formula, symmetry, functional, result
Zr2CuGa3, "Cm, monoclinic", r2SCAN, stiffness coefficient c44 101 GPa; stiffness coefficient c55 63.3 GPa; stiffness coefficient c66 93.7 GPa; stiffness coefficient c15 -1.1 GPa; stiffness coefficient c25 11.3 GPa; stiffness coefficient c35 -2.1 GPa
FeIr4Zn2Ge, "P4/mmm, tetragonal", r2SCAN, stiffness coefficient c11 402 GPa; stiffness coefficient c12 155 GPa; stiffness coefficient c13 192 GPa; stiffness coefficient c33 360 GPa; stiffness coefficient c44 118 GPa; stiffness coefficient c66 80.9 GPa